{"formula": "P at the Σ5 (001) twist grain boundary in bcc Mo", "case": "optimal segregation site, A = 0.99 nm² per solute atom", "xc": "DFT-r2SCAN", "shortest P-Mo distance from the solute [Å]": 2.50, "Bader charge of the P solute [e]": -1.13, "Voronoi volume of the P solute [Å³]": 14.3}